Computed values

1. clean (110) surface of tungsten, reaction Hf(NMe2)4 → Hf(NMe2)3* + NMe2* (Hf(NMe2)4 = tetrakis(dimethylamido)hafnium), 1.13 nm² cell, gas at 10 Pa: transition-state theory on rev-vdW-DF2//r2SCAN+rVV10 (remark: this method missed its lab check on sticking probabilities; a higher saddle may lie on the way; the product can fall back, so it assumes a further step that takes 1 s; with estimated vibrations) log10 of the net rate per site in s⁻¹, ignoring competing reactions (150 °C) 3.8, log10 of the net rate per site in s⁻¹, ignoring competing reactions (250 °C) 3.2, log10 of the net rate per site in s⁻¹, ignoring competing reactions (350 °C) 2.8, log10 of the net rate per site in s⁻¹, ignoring competing reactions (450 °C) 2.4
2. an isolated pair of neutral V and Ta atoms, lowest electronic state found, head-on collision, by centre-of-mass energy: scalar-relativistic MP2 (remark: not checked against measurements; lacks spin-orbit coupling, which matters here; far from CCSD(T), as second order isn't enough) distance of closest approach (at 10 eV) 1.351 Å, distance of closest approach (at 30 eV) 1.224 Å
3. Cu (copper) in Fm-3m, #225, free-standing (100) slab, 1.43 nm thick,, 8 atomic layers, 300 K, current along [011]: RPBE on rescaled r2SCAN geometries (remark: not checked against measurements) ballistic conductance per width (Fermi level shifted by -0.2 eV) 20.3 G₀/nm, ballistic conductance per width (Fermi level shifted by -0.1 eV) 20.2 G₀/nm, ballistic conductance per width (Fermi level shifted by +0.1 eV) 20.9 G₀/nm, ballistic conductance per width (Fermi level shifted by +0.2 eV) 21.2 G₀/nm
4. a-In–Ga–Zn–O with cation ratio In:Ga:Zn = 4:2:3, Zn atom (bonded to 4 O; 3.95 Å from the defect) at an O vacancy holding two H (charge 0; as two H on metals; the missing O was bonded to 2 In and 2 Ga; nearest metals Ga at 1.7 Å, Ga at 2.2 Å, In at 2.4 Å, In at 2.4 Å and Zn at 3.6 Å): HSE06 on r2SCAN geometries (remark: such values missed their lab check; a learned potential made the glass) quadrupole coupling C_Q of ⁶⁷Zn 26.4 MHz
5. GaN (gallium nitride) in F-43m, #216, B_Ga at the (111) intrinsic stacking fault, charge 0: PBEsol on r2SCAN geometries (remark: not checked against measurements) segregation energy (on the site nearest the fault plane, negative if bound) 0.012 eV, segregation energy (on the lowest site near the fault, negative if bound) -0.004 eV
6. sandwich of m-phase HfO2(010) between tungsten (110) slabs (oxygen content raised by 5.6 atoms per nm²), W atom (bonded to 3 O at 2.11 to 2.46 Å and 7 W at 2.65 to 3.23 Å; in the electrode's outer plane) in a stack: LAK ΔSCF on r2SCAN geometries (remark: atoms' shifts narrowly missed their lab check; one small model of the interface) core-level W 4f7/2 binding energy (from the Fermi level, calibrated to one measured line) 31.74 eV, core-level W 4f binding-energy shift (relative to the mean line inside the electrode) 0.58 eV
7. cassiterite (tin dioxide), lanthanum replacing tin, in the growth that favours it most, with chemical potentials relative to the elements of -8.19 eV for La and -3.41 eV for Sn: r2SCAN with HSE06 band edges (remark: not checked against measurements) formation energy with Fermi level at valence band top (charge +1) 4.26 eV, formation energy with Fermi level at valence band top (charge -1) 5.17 eV, formation energy with Fermi level in mid gap 3.74 eV
8. amorphous AlN, one He atom: rev-vdW-DF2 on r2SCAN+rVV10 geometries (remark: not checked against measurements; a learned potential made the glass) solution energy at the lowest site (from the free gas, negative if bound, median over 5 cells) 0.59 eV
9. amorphous In-Ga-Zn oxide (In:Ga:Zn = 1:3:2), Ga atom (bonded to 4 O at 1.82 to 1.90 Å), defect-free, quenched sample 7: r2SCAN with semicore states (remark: such values missed their lab check; a learned potential made the glass) quadrupole coupling C_Q of ⁷¹Ga 18.4 MHz
10. the reaction Co(tmeda)Cl2* + AlCl2* → Co(tmeda)Cl* + AlCl3* on Al/Co-terminated CoAl(110), tmeda: tetramethylethylenediamine: harmonic transition-state theory on rev-vdW-DF2 (remark: this method missed its lab check on barriers; a lower minimum lies just before the saddle; only an estimate, as no saddle converged) log10 of the forward rate constant in s⁻¹ (200 °C, per site at unit coverages) 13.0, log10 of the forward rate constant in s⁻¹ (300 °C, per site at unit coverages) 13.1, log10 of the forward rate constant in s⁻¹ (400 °C, per site at unit coverages) 13.0
11. Al(CH3)3Cl adsorbed on Co(0001): r2SCAN+rVV10//rev-vdW-DF2 (remark: the same calculation in rev-vdW-DF2 missed its lab check; a bond is so stretched that an adsorbate may be little more than its pieces; some starts fell apart, so it may be short-lived) formation energy (against Al(s), CH4(g), HCl(g) and H2(g)) -1.00 eV
12. cyclo-[CH2CH2CH2CHCHCH] on Al-terminated RuAl(100): optB88-vdW//rev-vdW-DF2 (remark: the same calculation in rev-vdW-DF2 missed its lab check) formation energy (against CH4(g) and H2(g)) 4.41 eV
13. elementary step CHCHC* + * → CHC* + CH* on Ru(10-15): RPBE//rev-vdW-DF2 activation barrier from the adsorbed reactant 1.31 eV
14. interstitial H near the interface of SiO2 on the polar faces of GaN, 4.8 Å into the GaN from interface 2, the N face, (000-1), of GaN against SiO2, bonded to 1 N at charge +1, bonded to 3 Ga at charge -1: TASK (remark: one site in one model; the same calculation in HSE06 missed its lab check) transition level above valence band of GaN (+1/-1) 2.40 eV
15. gas-phase reaction ReO3(OEt) → ReO3 + OEt: r2SCAN-D4//PBE0-D3(BJ) (remark: not checked against measurements) bond dissociation enthalpy at 298 K 403.6 kJ/mol
16. amorphous MgSiO3, reaction Mg-O + H2O → Mg-OH + H-O of one molecule with one Mg-O bond, lowest found in a search over such bonds: r2SCAN+rVV10 (remark: this method missed its lab check on reaction energies; a learned potential made the glass; the search is unsure in glasses with a metal; the attacked bond doesn't fully break) reaction energy (from the free gas and the empty glass, negative if favourable) -1.14 eV